Nb<sub>5</sub>Ir<sub>4</sub>Pd (P4/mmm, No. 123) by SevenNet-0 (machine-learned potential) → average volume per atom 16.3 Å3/atom